Q: What does PBE give for a neutral K monovacancy (V$_\text{K}$) in KAuF$_4$ in I4/mcm, #140 (24-atom simulation cell)?
A: The net spin moment of the cell is 1 μB and the largest spin moment on one atom is 0.086 μB.

Task: estimate the PBE result for a neutral W interstitial (W$_\text{i}$) in WO$_3$ in P4/mmm, #123 (-1% biaxial strain in the (001) plane, 32-atom supercell) (remark: doubtful: the moment doesn't fit the electron count, so bands are partly filled on this k-mesh).
Answer: net spin moment of the cell 2.965 μB and largest spin moment on one atom 1.824 μB

Q: What does rSCAN give for a neutral Ge monovacancy (V$_\text{Ge}$) in beta-Ge$_3$N$_4$ (28-atom simulation cell)?
A: The net spin moment of the cell is 4 μB and the largest spin moment on one atom is 0.706 μB.

Q: What does PBE+D3(BJ) give for Mn substituting for Li in LiH2N in P42/ncm (12.5% Mn) (remark: doubtful: the moment doesn't fit the electron count, so bands are partly filled on this k-mesh)?
A: The net spin moment of the cell is 4.122 μB and the largest spin moment on one atom is 3.546 μB.

Q: What does mBJ give for In substituting for Ti in cubic SrTiO3 in Pm-3m (25% In) (remark: doubtful)?
A: The net spin moment of the cell is 1 μB.

Q: What does PBEsol give for Mn substituting for Co in B20 CoSi in P213 (1 in 16) (remark: doubtful: the moment doesn't fit the electron count, so bands are partly filled on this k-mesh)?
A: The net spin moment of the cell is 1.475 μB and the largest spin moment on one atom is 0.511 μB.

Task: estimate the PBE result for Mn substituting for Li in rock-salt LiBr in Fm-3m (12.5% Mn) (remark: doubtful: the moment doesn't fit the electron count, so bands are partly filled on this k-mesh).
Answer: net spin moment of the cell 4.281 μB and largest spin moment on one atom 3.713 μB

Task: estimate the LAK result for a neutral Mo vacancy (site 3 of 4) in Mo4SSe7 in P3m1 (36-atom cell) (remark: doubtful: the moment doesn't fit the electron count, so bands are partly filled on this k-mesh).
Answer: net spin moment of the cell 0.748 μB and largest spin moment on one atom 0.101 μB